First-principles data

crystal & symmetry & method & remark & electron effective mass m* [mₑ] \\
\hline
HfSi3C4 & P3m1 & DFT (r2SCAN) & doubtful & 0.83 \\
AgPO3 & Fd-3m & PW91 & - & 0.32 \\